When a (100)-oriented surface of ordered BaS₀.₂Se₀.₈ (Immm, #71) (thickness t = 4.6 Å) is calculated with HISS, the theoretical energy band gap is 3.5 eV.